Crystal & Space group & Case & Theory & Remark & Mean radial shift ⟨Δr⟩ of the defect's first neighbours (negative if inward) [Å] & Maximum host-atom displacement [Å] \\
\hline
Be3CdZn3S7 & R3m & neutral Zn-on-Be antisite (site 1 of 3), 42-atom cell & r²SCAN & - & 0.159 & 0.167 \\
Ca$_2$Pt$_3$CuAs$_4$ & P$\bar{4}$m2 & neutral arsenic vacancy (site 1 of 3), 30-atom supercell & r²SCAN & - & 0.037 & 0.180 \\
Mg$_3$Al$_2$GeO$_8$ & Cm & neutral oxygen vacancy (site 3 of 8), 28-atom supercell & r²SCAN & - & -0.083 & 0.447 \\
W$_3$MoS$_6$Te$_2$ & P$\bar{6}$m2 & neutral sulfur vacancy (site 3 of 3), 36-atom supercell & rev-vdW-DF2 & - & 0.021 & 0.103 \\
Sc$_2$Co$_{12}$P$_7$ & P$\bar{6}$ & neutral scandium vacancy (12-fold site), 42-atom supercell & PBEsol & - & -0.021 & 0.059 \\
Fe$_7$Al$_2$ & P$\bar{3}$m1 & neutral iron vacancy (next to 4 Al and 10 Fe), 36-atom supercell & PBEsol & - & -0.021 & 0.279 \\
Mg$_4$Au$_3$Bi & R$\bar{3}$m & neutral gold vacancy (7-fold site), 32-atom supercell & r²SCAN & - & -0.008 & 0.181 \\
AgHg2I5 & P1 & neutral I vacancy (site 4 of 5), 32-atom cell & PBEsol & - & 0.386 & 1.000 \\
ScHf$_3$Zr$_2$ & P$\bar{6}$2m & neutral zirconium on the scandium site, 48-atom supercell & r²SCAN & - & -0.002 & 0.005 \\
Sn$_2$Ge$_6$Se$_7$Te & Pm & neutral germanium vacancy (site 5 of 6), 32-atom supercell & r2SCAN+rVV10 & doubtful: the cells may differ in a second way, such as a distortion that only some of them made, so their differences needn't come from the stated change & 0.458 & 1.281 \\
Zn$_3$In$_2$Ge$_3$N$_8$ & Pm & neutral nitrogen vacancy (site 6 of 8), 32-atom supercell & r²SCAN & - & -0.070 & 0.157 \\
BaSrAl$_4$O$_8$ & P$\bar{3}$1m & neutral oxygen vacancy (4-fold site), 42-atom supercell & HSE06 & - & -0.106 & 0.126 \\
La$_4$Zr$_3$O$_{12}$ & R$\bar{3}$ & neutral oxygen vacancy (3-fold site), 38-atom supercell & r²SCAN & - & 0.017 & 0.163 \\
TaNbMoAl$_9$ & Cm & neutral aluminum vacancy (next to 8 Al, 3 Mo and 1 Ta), 36-atom supercell & r²SCAN & - & -0.043 & 0.172 \\
PdSbF$_6$ & Fm$\bar{3}$m & neutral antimony vacancy, 32-atom supercell & r²SCAN & - & 0.447 & 0.447 \\
Ta$_2$NbFe$_9$ & R$\bar{3}$m & neutral niobium on the iron site (site 2 of 3), 36-atom supercell & r²SCAN & - & 0.059 & 0.119 \\
CsRbLi$_2$Se$_2$ & P4mm & neutral cesium vacancy, 48-atom supercell & r²SCAN & - & -0.084 & 0.195 \\
Fe9Co2Pt & P4/mmm & neutral Co vacancy, 24-atom cell & r²SCAN & - & -0.060 & 0.062 \\
ZrPt$_6$Zn$_5$ & C2/m & neutral zinc vacancy (site 1 of 3), 36-atom supercell & r²SCAN & - & -0.040 & 0.112 \\
Ta2Nb4As3P3 & Cm & neutral P-on-As antisite (next to 2 Nb and 4 Ta), 36-atom cell & r²SCAN & - & -0.046 & 0.048 \\
Y6CoI10 & P-1 & neutral Y-on-I antisite (site 3 of 5), 34-atom cell & r²SCAN & - & -0.071 & 0.654 \\
Sr2Pd4Zn5 & Fmmm & neutral Zn vacancy (site 3 of 3), 33-atom cell & r²SCAN & - & 0.031 & 0.126 \\
KTaN$_2$ & I$\bar{4}$2d & neutral tantalum vacancy, 32-atom supercell & r²SCAN & - & 0.189 & 0.546 \\
FePO$_4$ & P$\bar{1}$ & neutral oxygen vacancy (site 3 of 4), 36-atom supercell & r²SCAN & - & -0.183 & 0.201 \\